{"formula": "Ge–O scission by HF2⁻(aq) in the Ge(OH)3-OSiH3 cluster representing the oxide of SiGe", "case": "cluster-continuum, 1 added explicit waters, etchant at 1 M, addition–elimination via an adduct", "xc": "ωB97M-V/C-PCM//B3LYP-D4", "remark": "this method missed its lab check; with so few waters the separated reactants lie too high, so the etchant seems too reactive", "Gibbs energy of the reactant complex relative to the separated reactants (25 °C) [kJ/mol]": 6.2, "Gibbs energy of the first transition state relative to the separated reactants (Ge-F forms, 25 °C) [kJ/mol]": 10.2, "Gibbs energy of the intermediate relative to the separated reactants (adduct, 25 °C) [kJ/mol]": -0.8, "Gibbs energy of the second transition state relative to the separated reactants (Ge-O breaks and H transfer, 25 °C) [kJ/mol]": 18.9, "Gibbs energy of the product complex relative to the separated reactants (25 °C) [kJ/mol]": -10.7}
{"formula": "the aqueous cleavage of the Si-O bond of Si(OH)3-OSi(CH3)3 (a cluster model of a silylated oxide or low-k film) by HF", "case": "3 further explicit waters, etchant at 1 mol/L, associative path", "xc": "ωB97M-V/SMD//B3LYP-D4", "remark": "this method missed its lab check", "Gibbs energy of the reactant complex relative to the separated reactants (25 °C) [kJ/mol]": 19.7, "Gibbs energy of the first transition state relative to the separated reactants (Si-F forms and 2 H transfers, 25 °C) [kJ/mol]": 62.7, "Gibbs energy of the first intermediate relative to the separated reactants (adduct, 25 °C) [kJ/mol]": 53.4, "Gibbs energy of the second intermediate relative to the separated reactants (adduct, 25 °C) [kJ/mol]": 34.7, "Gibbs energy of the third transition state relative to the separated reactants (Si-O breaks, 25 °C) [kJ/mol]": 41.0, "Gibbs energy of the product complex relative to the separated reactants (25 °C) [kJ/mol]": 14.8}
{"formula": "acid hydrolysis of the Sn–O bond in the SnO2 cluster model Sn(OH)F2-OSn(OH)3 by aqueous H3O⁺", "case": "3 extra explicit H2O, [etchant] = 1 M, hydrolysis pathway", "xc": "ωB97M-V/SMD//B3LYP-D4", "remark": "this method missed its lab check; includes the metal's uptake of water; the metal may hold too few waters; forms with a further bridge, which can be much lower, were left out", "Gibbs energy of the reactant complex relative to the separated reactants (25 °C) [kJ/mol]": -136.8, "Gibbs energy of the transition state relative to the separated reactants (Sn-O breaks, 25 °C) [kJ/mol]": -74.3, "Gibbs energy of the product complex relative to the separated reactants (25 °C) [kJ/mol]": -98.0}
{"formula": "Si–H bond breaking in the silicon cluster model Si(SiH3)2(OH)–H by the OH⁻ anion and N(CH3)4⁺ cation in aqueous solution", "case": "associative mechanism, 3 additional explicit waters, preformed etchant complex at 1 mol/L", "xc": "ωB97M-V/SMD//B3LYP-D4", "remark": "this method missed its lab check", "Gibbs energy of the reactant complex relative to the separated reactants (25 °C) [kJ/mol]": -21.2, "Gibbs energy of the first transition state relative to the separated reactants (Si-O forms and H transfer, 25 °C) [kJ/mol]": 27.1, "Gibbs energy of the first intermediate relative to the separated reactants (adduct, 25 °C) [kJ/mol]": 2.1, "Gibbs energy of the second intermediate relative to the separated reactants (with the bond broken and a new group on the center, 25 °C) [kJ/mol]": 16.3, "Gibbs energy of the product complex relative to the separated reactants (25 °C) [kJ/mol]": -96.9}
{"formula": "aqueous cleavage of the Si-N bond of Si(OSiH3)(NH2)2-NHSiH3 (a cluster model of silicon oxynitride) by HO2⁻ (keeping its O-O bond)", "case": "3 added explicit waters, c(etchant) = 1 mol/L, along the associative path", "xc": "PBE0-D3(BJ)/SMD//B3LYP-D4", "remark": "this method missed its lab check", "Gibbs energy of the reactant complex relative to the separated reactants (25 °C) [kJ/mol]": 8.5, "Gibbs energy of the first transition state relative to the separated reactants (Si-O forms, 25 °C) [kJ/mol]": 36.6, "Gibbs energy of the first intermediate relative to the separated reactants (adduct, 25 °C) [kJ/mol]": 11.9, "Gibbs energy of the second intermediate relative to the separated reactants (adduct, 25 °C) [kJ/mol]": 40.6, "Gibbs energy of the third transition state relative to the separated reactants (Si-N breaks, 25 °C) [kJ/mol]": 45.5, "Gibbs energy of the product complex relative to the separated reactants (25 °C) [kJ/mol]": -1.5}
{"formula": "aqueous oxidation of the Si-H bond of SiH2(SiH3)-H (a cluster model of silicon) by H2O2 with HCl", "case": "one-step oxidation mechanism, with 3 additional explicit waters, etchant as a preformed complex at 1 M", "xc": "r²SCAN-D4/SMD//B3LYP-D4", "remark": "this method missed its lab check", "Gibbs energy of the reactant complex relative to the separated reactants (25 °C) [kJ/mol]": 30.3, "Gibbs energy of the transition state relative to the separated reactants (Si-O forms, H-O forms, Si-H breaks, O-O breaks and H transfer, 25 °C) [kJ/mol]": 88.5, "Gibbs energy of the product complex relative to the separated reactants (25 °C) [kJ/mol]": -401.2}